Computed values

tetragonal Co-Cu-Al compound Co2CuAl3 (P4/mmm), (1 0 1) surface plane, 8.1 Å film | MS1 (remark: doubtful: the cells may be in different spin or electronic states, so their differences needn't come from the stated change) | magnetic moment per atom 0.3 μB/atom
orthorhombic CsNaPtAs2 (cesium sodium platinum arsenide) (Cmcm), (1 0 0) surface plane, 10.2 Å film | HSE06 hybrid DFT | electron affinity 1.6 eV
tetragonal Mn-Fe-Ni compound Mn2FeNi (I-4m2) | r2SCAN meta-GGA (remark: doubtful) | E_f 0.1 eV atom⁻¹
monoclinic Pd-Au-Ag compound Pd2Au2Ag3 (C2/m), (1 0 0) surface plane, 8.8 Å film | optB86b-vdW | density of states within about 0.2 eV of the Fermi energy 0.317 states/eV per atom
trigonal CsKZn2As2 (cesium potassium zinc arsenide) (P-3m1), (11-20) surface plane, 10.5 Å film | DFT-LDA | ionisation energy 3.7 eV
rhombohedral Hf3Ti4N7 (hafnium titanium nitride) (R3m) | DFT (PBEsol) | E_f -1.9 eV atom⁻¹
rhombohedral rubidium hydrosulfide (RbHS) (R3m), neutral Rb(i) center, 36-atom cell, from the pure elements | DFT (PBEsol) | formation energy E_f 1.5 eV
cubic Nb3Al2C (niobium aluminum carbide) (P4_132), P(C) center, 1 in 4 | optB88-vdW (remark: doubtful: it includes the strain energy of another functional's geometry) | substitutional energy 0.4 eV
tetragonal tantalum disulfide (TaS2) (P4_2/mnm) | DFT-LDA | density of states within about 0.4 eV of the Fermi energy 0.503 states/eV per atom
tetragonal YbCuSb2 (ytterbium copper antimonide) (P4/nmm), (1 0 1) surface plane, 11.7 Å film | r2SCAN+D4 (remark: 4f levels left out) | computed band gap 0.0 eV
monoclinic Cu2ZnIn2SeS4 (Cm) | DFT (PBEsol) | transverse wave speed c_T in a polycrystalline solid 2.327 km s⁻¹ | θ_D from the mean sound velocity 281.4 K
orthorhombic Cu2GeS2Se (Imm2), (0 1 0) surface plane, 22.4 Å film | r2SCAN meta-GGA | ionisation energy 4.7 eV
tetragonal HfCo4Ge6 (hafnium cobalt germanide) (I-42m), (1 0 0) surface plane, 9.2 Å film | r2SCAN+rVV10 (remark: doubtful: it includes the strain energy of another functional's geometry) | surface formation energy 2.0 J m-2
Cd4ZnSSe4 (R3m), (11-20) surface, 6.3 Å film | HISS | computed band gap 2.8 eV
triclinic Cu5SbAs2Se8 (P1), far pair | r2SCAN meta-GGA | lattice parameter a 7.816 Å | cell parameter along the b axis 7.814 Å | unit cell dimension c 12.77 Å | shortest Sb···Sb pair distance d_min 5.874 Å
Fe2Co3Pt2Ni (C2), Ag substituting for Ni, 1 in 4 | DFT (PBEsol) | density of states within about 0.4 eV of the Fermi energy 0.989 states/eV per atom | degree of spin polarisation around E_F -41.44 % | total spin magnetic moment of the cell 47.07 Bohr magnetons | largest on-site spin moment 2.865 Bohr magnetons
SnPt2O6 (tin platinum oxide), neutral V(Pt) center in a sheet, 27-atom cell | r2SCAN meta-GGA (remark: doubtful) | ionisation energy 7.9 eV
cubic Cs2KCrBr6 (cesium potassium chromium bromide) (Fm-3m) | r2SCAN+rVV10 | electron effective mass m* 1.02 m₀
tetragonal Fe4AlSi3 (iron aluminum silicide) (P4/mmm), neutral V(Si) center (site 2 of 3), 32-atom cell | MS1 | density of states within about 0.4 eV of the Fermi energy 0.707 states/eV per atom
triclinic silica (SiO2) (P1), neutral V(O) center (site 7 of 8), 24-atom cell, Si-rich | PET-OMat-S (machine-learned potential) | formation energy E_f 1.5 eV
HfCrAlC (P-6m2) | r2SCAN meta-GGA | lattice parameter a 3.107 Å | unit cell dimension c 13.59 Å
tetragonal ordered GaAs0.8Sb0.2 (I-4), neutral Ga(Sb) center, 40-atom cell | DSH | computed max. energy gap near E_F 0.774 eV | largest on-site spin moment 0.205 Bohr magnetons
orthorhombic MoVS3Se (Pmm2), neutral Vac(S) center (site 2 of 3), 24-atom cell | rVV10 | density of states within about 0.4 eV of the Fermi energy 0.523 states/eV per atom
orthorhombic MgZn3Sn2O8 (magnesium zinc tin oxide) (Imm2), neutral V(O) center (next to 1 Sn and 3 Zn), 28-atom cell, from the pure elements | HSE06 hybrid DFT (remark: doubtful: it includes the strain energy of another functional's geometry) | formation energy E_f 4.1 eV
Ca12Sn3SiO4 (Im-3m) | MACE-MPA-0 (machine-learned potential) | transverse wave speed c_T in a polycrystalline solid 3.585 km s⁻¹ | θ_D from the mean sound velocity 416.1 K
orthorhombic Mg3RuPd2InGe2 (Amm2) | SOGGA | mean atomic volume 16 Å³ per atom
tetragonal Zr2CuAs4 (zirconium copper arsenide) (P-4m2) | DFT-LDA | density of states within about 0.4 eV of the Fermi energy 0.266 states/eV per atom
tetragonal Ti2Rh4Ni2B (titanium rhodium nickel boride) (I4/mmm), (1 0 1) surface plane, 17.7 Å film | DFT (PBEsol) | density of states within about 0.2 eV of the Fermi energy 0.819 states/eV per atom
tetragonal Y-Sn-Bi compound Y4SnBi2 (I-42d), neutral Y(i) center, 28-atom cell, from the pure elements | SevenNet-l3i5 (machine-learned potential) | formation energy E_f 2.6 eV
L12 ScGa3, Sn(Ga) center, 1 in 24 | r2SCAN meta-GGA (remark: doubtful) | density of states within about 0.4 eV of the Fermi energy 0.329 states/eV per atom
monoclinic Rb2Te5 (rubidium telluride) (C2/m), (0 0 1) surface plane, 10.2 Å film | DFT (PBEsol) | electron affinity 2.8 eV
tetragonal V-Ru-Co-Ga compound VRuCoGa (P4mm) | r2SCAN meta-GGA | density of states within about 0.4 eV of the Fermi energy 0.551 states/eV per atom | degree of spin polarisation around E_F 72.95 % | largest on-site spin moment 1.153 Bohr magnetons